DFT results

DFT-r2SCAN predicts that Sc2MnPt9 [P4/mmm] has a volume of 15.5 Å³/atom.
r2SCAN+U gives MgMo2O2(PO4)2 [P1] an energy above hull of 106 meV/atom and a density of 3.94 g/cm³.
DFT-r2SCAN gives Ag2 Ba1 Mg1 [R3m, no. 160] a field gradient Vzz (Ba) of -4.97 ×10²¹ V/m², a field gradient's asymmetry (Ba) of 0.00, a quadrupole coupling size (Ba) of 28.4 MHz, a highest NQR line (Ba) of 14.2 MHz, a field gradient Vzz (Mg) of 2.23 ×10²¹ V/m² and a field gradient's asymmetry (Mg) of 0.00.
DFT-r2SCAN predicts that AlSiAs3 [Pnma] has a bulk modulus of 74 GPa.
DFT-r2SCAN predicts that Co3 Ni1 [P2₁/m, no. 11] has a states at the Fermi level of 0.62 per eV per atom.
DFT-r2SCAN gives Ga5 La2 Ni4 [Fmmm, no. 69] a colour CIELAB (L*) of 76, a colour CIELAB (a*) of -1, a colour CIELAB (b*) of 2 and a colour CIELAB (C*) of 3.
DFT-r2SCAN gives Ac2 Li1 O6 Rh1 [C2/m, no. 12] a site moments (Rh) of 0.90 μB.
r2SCAN+rVV10 gives Bi2 Eu1 [I4₁/amd, no. 141] a states at the Fermi level of 0.47 per eV per atom.
DFT-r2SCAN predicts that Ni5 Pt6 [P1, no. 1] has an electrons per atom (filled shells, Ni 3d) of 8.7, a band centre from the Fermi level (filled shells, Ni 3d) of -2.19 eV, an electrons per atom (filled shells, Pt 5d) of 9.0 and a band centre from the Fermi level (filled shells, Pt 5d) of -3.70 eV.
DFT-r2SCAN predicts that Gd1 Ge1 Mn1 [Pnma, no. 62] has a unscreened plasma energy of free electrons of 0.97 eV, a least unscreened plasma energy over polarisations of 0.50 eV, a lowest plasmon of 15.03 eV, a sunlight absorbed by an opaque piece of 51 %, a daylight through a 10 nm film of 26 % and a width of hyperbolic range of 0.00 eV.
r2SCAN+rVV10 predicts that Ce1 Co1 Cs1 Se3 [Cmcm, no. 63] has a largest spin moment within a sphere of 2.28 μB and a best other order less best altermagnet of -25 meV per magnetic atom.
r2SCAN+rVV10 gives Fr5 Pa1 Se5 [C2/m, no. 12] a field gradient Vzz (Pa) of 34.9 ×10²¹ V/m² and a field gradient's asymmetry (Pa) of 0.43.